Crystal  Space group  Method  Bader volume averaged over Ba sites [Å³]  Bader volume averaged over Hf sites [Å³]  Bader volume averaged over H sites [Å³]
BaHfH6  P2/c  r2SCAN meta-GGA  24.4  12.8  8.8